Crystal & Symmetry & Case & Functional & Remark & Result \\
\hline
2H-VTe2 & P63/mmc & on the lattice of TaTe2 & r2SCAN+D3(BJ) & - & net moment 0.3 μB per atom \\
tetragonal Sb$_{2}$TaTi$_{5}$ & No. 115 & -2% uniaxial strain parallel to [001] & MACE-MPA-0 (machine-learned potential) & - & volume 17 Å³ per atom \\
trigonal CoCuNi$_{8}$Sn$_{2}$ & No. 156 & - & AM05 & - & calculated band gap 0.0 eV \\
tetragonal Co$_{3}$MnNi$_{12}$ & No. 123 & - & PET-OMat-S (machine-learned potential) & - & shear modulus (Hill average) 92.82 GPa; Young's modulus (Hill average) 238.7 GPa; elastic constant C11 260.4 GPa; elastic constant C12 148.1 GPa; elastic constant C13 148.3 GPa; elastic constant C33 259.9 GPa \\
triclinic C$_{22}$H$_{12}$N$_{2}$O$_{2}$S & No. 2 & pressure: 4 GPa & rVV10 & - & calculated band gap 0.6 eV \\
tetragonal Ge$_{2}$Se$_{2}$TiZr & No. 99 & constrained to the ZrTiSi$_{2}$Se$_{2}$ lattice & HSE12 & - & calculated band gap 0.0 eV \\
tetragonal CuNi$_{6}$Pt & No. 123 & - & MACE-MPA-0 (machine-learned potential) & without LO-TO splitting & top optical phonon 247 cm⁻¹ \\
rhombohedral C$_{5}$SiTa$_{4}$ & No. 160 & - & DFT-LDA & - & density of states within about 0.2 eV of the Fermi level 0.569 states/eV per atom \\
cubic Ni$_{7}$Sn & No. 225 & pressure: 4.5 GPa & MACE-MPA-0 (machine-learned potential) & - & volume 12 Å³ per atom \\
Li5AgO4 & C2/m & - & DFT (PBEsol) & - & median energy of the optical transitions 4.258 eV \\
triclinic NiPt$_{6}$Rh$_{4}$Ru & No. 2 & - & PET-OMat-S (machine-learned potential) & - & bulk modulus 241 GPa \\
monoclinic CCrMoSi$_{2}$Y$_{2}$ & No. 8 & - & PET-OMat-S (machine-learned potential) & - & shear modulus (Hill average) 72.09 GPa; Young's modulus (Hill average) 183.8 GPa; Poisson's ratio (Hill average) 0.275; longitudinal speed of sound in a polycrystal 6.443 km/s; transverse speed of sound in a polycrystal 3.591 km/s; elastic Debye temperature 465.6 K \\
cubic Cd$_{6}$Mo & No. 225 & - & DFT-LDA & - & net moment 0.0 μB per atom \\
CaMgSb & I4/mmm & - & DFT (r2SCAN) & - & volume 27 Å³ per atom \\
triclinic Ag$_{2}$BiGaSe$_{4}$ & No. 2 & chemically ordered, P$\bar{1}$ & PET-MAD-S 1.6 (machine-learned potential) & - & transverse speed of sound in a polycrystal 1.331 km/s; elastic Debye temperature 149.2 K \\
orthorhombic AlIr$_{6}$Li$_{5}$ & No. 71 & - & hybrid DFT (HSE06) & - & energy of formation 0.0 eV per atom \\